{"compound": "NbCu3", "space_group": "Pm-3m", "method": "optB88-vdW", "volume [Å3/atom]": 13.8}
{"compound": "BaCaIrGa", "space_group": "R3m", "method": "PET-OMAD-S (machine-learned potential)", "softest optical mode frequency at q = 0 (negative if unstable) [cm-1]": 64.23}